Relaxed structures from a DFT study of the aqueous cleavage of the Si-Si bond of Si(OH)3-SiH2CH3 (a cluster model of carbon-doped silicon) by HF; 3 further explicit waters

They can include metastable forms and fragments. Learned potentials proposed many of the starting structures.

The reactants' complex (1 C, 1 F, 15 H, 6 O and 2 Si atoms, singlet), relaxed in B3LYP-D4 in a continuum of water:
25
pbc="F F F"
C -3.364 -0.193 2.37
Si -2.506 -1.417 1.238
Si -0.595 -0.469 0.276
O 0.491 -0.161 1.452
O -0.95 0.901 -0.606
O 0.148 -1.461 -0.83
F 2.515 1.452 1.091
O 3.045 1.135 -1.175
O 0.853 1.897 -2.464
O 2.834 -1.497 -1.456
H -3.652 0.712 1.812
H -4.273 -0.634 2.81
H -2.692 0.108 3.19
H -3.413 -1.849 0.138
H -2.102 -2.641 1.985
H 1.26 0.455 1.314
H -1.45 1.613 -0.176
H -0.355 -1.757 -1.605
H 0.155 1.601 -1.834
H 2.789 1.314 -0.012
H 3.048 0.14 -1.306
H 0.746 2.858 -2.532
H 1.887 -1.57 -1.195
H 3.324 -1.999 -0.786
H 2.255 1.466 -1.698

The products' complex (1 C, 1 F, 15 H, 6 O and 2 Si atoms, singlet), relaxed in B3LYP-D4 in a continuum of water:
25
pbc="F F F"
C 0.563 -2.051 1.865
Si 1.893 -1.341 0.76
Si -1.62 -0.093 -1.149
O -0.749 -0.219 -2.495
O -2.129 -1.548 -0.621
O -0.831 0.785 -0.036
F -3.019 0.642 -1.476
O 1.049 1.603 -3.152
O 1.291 2.46 -0.574
O -1.692 0.996 2.454
H -0.361 -1.458 1.794
H 0.893 -2.055 2.916
H 0.331 -3.087 1.571
H 3.144 -2.142 0.868
H 1.474 -1.355 -0.665
H -0.088 0.487 -2.768
H -1.477 -2.217 -0.364
H 0.552 1.872 -0.296
H -2.629 1.242 2.516
H 1.228 2.006 -2.264
H 0.687 2.323 -3.692
H 2.075 2.093 -0.136
H 2.224 0.06 1.132
H -1.631 0.141 2.911
H -1.178 0.855 0.901

An intermediate (1 C, 1 F, 15 H, 6 O and 2 Si atoms, singlet), relaxed in B3LYP-D4 in a continuum of water:
25
pbc="F F F"
C -3.379 0.922 0.936
Si -2.465 1.306 -0.663
Si -0.218 0.614 -0.716
O 0.294 -0.837 -1.472
O -0.244 -0.269 0.813
O 1.037 1.626 -0.164
F -0.119 1.405 -2.315
O 3.349 0.266 0.418
O 0.953 -2.476 1.649
O 2.354 -1.947 -0.404
H -2.874 1.397 1.793
H -3.399 -0.165 1.116
H -4.419 1.286 0.906
H -2.547 2.776 -0.926
H -3.193 0.663 -1.801
H 0.383 -0.736 -2.432
H -0.501 0.278 1.568
H 1.274 2.307 -0.812
H 4.066 0.641 -0.117
H 1.892 -2.308 0.446
H 2.555 0.835 0.238
H 0.406 -1.674 1.396
H 0.363 -3.241 1.559
H 2.871 -1.112 -0.092
H 1.56 -1.556 -0.925

An intermediate (1 C, 1 F, 15 H, 6 O and 2 Si atoms, singlet), relaxed in B3LYP-D4 in a continuum of water:
25
pbc="F F F"
C 1.275 -1.947 -0.699
Si 0.278 -1.609 0.857
Si -1.465 -0.056 0.601
O -0.503 0.912 -0.786
O -1.384 1.399 1.452
O -2.631 -0.243 -0.584
F -2.44 -0.792 1.821
O 1.059 2.439 2.258
O 1.923 1.789 -0.229
O -0.419 -0.143 -3.227
H 0.622 -2.335 -1.498
H 1.756 -1.028 -1.066
H 2.06 -2.695 -0.505
H -0.275 -2.896 1.371
H 1.19 -1.099 1.925
H 0.43 1.237 -0.594
H -1.874 1.36 2.288
H -3.399 -0.751 -0.286
H 1.392 1.877 2.975
H 0.173 2.069 2.034
H -0.49 0.491 -1.693
H 1.773 2.03 0.721
H 2.552 1.051 -0.213
H -0.381 -1.112 -3.186
H -1.222 0.051 -3.736
